Computed values

formula  system  functional  remark  d(Au–Ge) for the 4 closest Ge atoms [Å]
zinc blende Ge0.5Si0.5  Au_Si, ordered model, charge +1  HSE  rough, as its electronic state depends on the k-points  2.51